Calculated properties

* free-standing single-layer hexagonal BN, one impact of a neutral 35 eV Ar atom, incident along the normal, aimed at a point 0.1 Å from the middle of the widest gap between the top atoms, on a line that passes 1.35 Å from N at the top and 1.38 Å from B at the top, slab at 0 K, at the moment of the greatest force on the projectile: r2SCAN molecular dynamics (remark: one trajectory, not a mean) F_projectile 27.3 eV/Å, distance r from the incident particle to the nearest B atom 1.81 Å, projectile depth coordinate measured from the host's highest atom (positive into the solid) -1.03 Å, kinetic energy of the projectile 15.55 eV
* Si(100)-(2×1) with F-saturated dimers (1 F on each dimer Si), one impact of a neutral 25 eV Cl atom, normal incidence, impact parameter 1.31 Å to Si (2.5 Å below the top) and 0.63 Å to another Si (3.9 Å below the top), slab at 0 K, at the instant of peak force on the projectile: r2SCAN molecular dynamics (remark: one trajectory, not a mean) F_projectile 25.8 eV/Å, distance r from the incident particle to the nearest Si atom 1.59 Å, projectile depth coordinate measured from the host's highest atom (positive into the solid) 2.52 Å, kinetic energy of the projectile 5.89 eV
* rearranged form of amorphous Si3N4 with F and NH, one impact of a neutral 25 eV H atom, incident along the normal, aimed at a point 0.1 Å from the highest Si atom, on a line that passes 0.69 Å from F 0.6 Å above the top and 0.10 Å from Si 0.8 Å below the top, slab at 0 K, at the moment of the greatest force on the projectile: r2SCAN molecular dynamics (remark: one trajectory, not a mean; a learned potential made the glass) F_projectile 73.0 eV/Å, distance r from the incident particle to the nearest Si atom 0.77 Å, projectile depth coordinate measured from the host's highest atom (positive into the solid) 0.57 Å, kinetic energy of the projectile 4.16 eV